Simulation summary

At the ωB97M-V without VV10//ωB97X-D3(BJ) level, gaseous TaCl(OEt) (name: chloro(ethoxo)tantalum) (remark: not checked against measurements; a ground state's spin is unsure; spin-contaminated) shows a mean static electronic polarisability of 14.9 Å³.

According to binary-encounter-Bethe (BEB) theory on Hartree-Fock orbitals with an ωB97M-V threshold, gaseous AlOCl (name: chlorooxoaluminium) (remark: not checked against measurements) has a total EI cross section (12 eV) of 0.365 Å², a total EI cross section (15 eV) of 1.14 Å², a total EI cross section (20 eV) of 2.91 Å², a total EI cross section (30 eV) of 5.24 Å², a total EI cross section (50 eV) of 7.12 Å² and a total EI cross section (70 eV) of 7.51 Å².

According to harmonic transition-state theory on rev-vdW-DF2, protonation of adsorbed acac by CH3OH* to form Hacac* and CH3O* on Ru(10-15) (Hacac: acetylacetone (enol), acac: acetylacetonate) (remark: this method missed its lab check on barriers; a lower minimum lies just before the saddle) has a log₁₀(k1/s⁻¹), forward step, per site with θ = 1 for each adsorbed reactant, T = 200 °C of 9.8, a log₁₀(k1/s⁻¹), forward step, per site with θ = 1 for each adsorbed reactant, T = 300 °C of 10.2 and a log₁₀(k1/s⁻¹), forward step, per site with θ = 1 for each adsorbed reactant, T = 400 °C of 10.4.

At the PBEsol level, hexagonal BaAg5 [P6/mmm] (remark: not checked against measurements) shows an EPC constant λ of 0.464, an electron–phonon transport coupling parameter λtr for current along a of 0.508, a λtr,c of 0.563 and an ω_log of 8.02 meV.

At the PBE0-D3(BJ)/SMD//B3LYP-D4 with 12 explicit outer waters level, the aqueous half-reaction [MoOCl2(H2O)3] + e⁻ ⇌ [MoCl2(OH)2(H2O)2]⁻ (remark: the method's mean absolute error on like measurements is 0.19 V) shows a standard potential E° vs. SHE of -0.15 V.

According to r2SCAN-D4//PBE0-D3(BJ), the gas-phase reaction MnCp2 + H2O → MnCp(OH) + CpH (remark: not checked against measurements; a ground state's spin is unsure) has a ΔrH(298 K) of 30.0 kJ/mol.

At the harmonic transition-state theory on rev-vdW-DF2 level, W(CH3)6* → W(CH2)(CH3)5* + H* on the Si-terminated tetragonal WSi2(112) surface (remark: this method missed its lab check on barriers; only an estimate, as no saddle converged) shows a lg(k_fwd/s⁻¹) at 200 °C of 6.5, a lg(k_fwd/s⁻¹) at 300 °C of 7.4, a lg(k_fwd/s⁻¹) at 400 °C of 7.9, a base-10 logarithm of the per-site reverse rate constant in s⁻¹ at 300 °C and unit coverages of -2.1 and a log10 of the reaction probability per gas-surface collision at 300 °C of -4.4.

At the transition-state theory on r2SCAN+rVV10 with rev-vdW-DF2's prefactor level, a single adsorbed oxygen atom on bare (0001)-oriented theta-TaN terminated by its tantalum plane (remark: this method missed its lab check on barriers; the program warned about an electronic state; the slab's magnetism may be an artefact) shows a single-path hopping rate in the most favorable direction at 25 °C of 0.52 s⁻¹, a single-path hopping rate in the most favorable direction at 100 °C of 250 s⁻¹, a single-path hopping rate in the most favorable direction at 250 °C of 280000 s⁻¹ and a single-path hopping rate in the most favorable direction at 400 °C of 1.4e+07 s⁻¹.

According to r2SCAN+rVV10//rev-vdW-DF2, CH3C(CH2)OH adsorbed on the Cu(111) surface (remark: the same calculation in rev-vdW-DF2 missed its lab check) has a surface binding energy of the adsorbate, Eb (negative if bound) of -0.83 eV and a formation energy relative to CH4(g), H2O(g) and H2(g) of 2.90 eV.

According to HSE06-D3(BJ)//r2SCAN+rVV10, the etch step (*N)2(*NH)Si(OH) + HF(g) → (*N)(*NH)SiF(OH) + *NH (HF breaking the Si-N back bond (to *N)) on β-Si3N4(0001) with 6.0 NH2 and 6.0 NH per nm² (1.50 nm² cell) (remark: r2SCAN+rVV10 missed its lab check on barriers; a higher saddle may lie on the way) has an Ea (from the adsorbed state) of 2.05 eV, a saddle-point energy relative to the separated-reactant asymptote of 1.39 eV and a reverse barrier height of 1.15 eV.

According to LAK ΔSCF on r2SCAN geometries, a Zn atom (neighbours O at 1.88, 1.92, 1.96 and 2.37 Å; nearest metal Ga at 2.90 Å) in amorphous InGaZnO4 of low density (5.24 g/cm³) (defect-free, quenched sample 7) (remark: not checked against measurements; a learned potential made the glass) has a Zn 2p XPS binding energy shift vs. the mean over Zn atoms in the defect-free film of 0.67 eV.

At the r2SCAN on r2SCAN+rVV10 geometries level, the reaction Si-F + H2 → Si-H + HF of one molecule with one Si-F bond in Si36F8O68 model of FSG (SiOF) containing 7 atom % F (mean value for 3 representative bonds) (remark: barely checked against measurements; the glass is a bond-switching model; probably about 0.2 eV too low, to judge by coupled cluster on molecules) shows a ΔE‡ (relative to the separated gas molecule and glass) of 2.66 eV and an activation energy relative to the molecule's lowest-energy state next to the bond of 2.69 eV.